MnSc₂N₃ (C2/m); DFT-r2SCAN; net magnetization 0.0 μB/atom
Ru2P2Se (P63/mmc); r2SCAN+rVV10; net magnetization 0.0 μB/atom
TiTaFe6 (R-3m); DFT-r2SCAN; net magnetization 1.5 μB/atom
HgMnS₂ (Pna2₁); DFT-r2SCAN; net magnetization 0.0 μB/atom
ScTi3O6 (C2/m); r2SCAN+U; net magnetization 0.0 μB/atom
ScRhW3O12 (R-3); DFT-r2SCAN; net magnetization 0.0 μB/atom
Ca₄V₃O₇ (R3̄m); r2SCAN+U; net magnetization 0.0 μB/atom
FeHf₂ZrN₅ (Cm); DFT-r2SCAN; net magnetization 0.0 μB/atom
Cu₂RuO₆ (P2/m); DFT-r2SCAN; net magnetization 0.0 μB/atom
Cr4GaGeC2 (P-6m2); DFT-r2SCAN; net magnetization 0.0 μB/atom
LiCa2Mn2Si5O14(OH) (P-1); r2SCAN+U; net magnetization 0.0 μB/atom
SiCO₄ (P3̄m1); r2SCAN+rVV10; net magnetization 0.0 μB/atom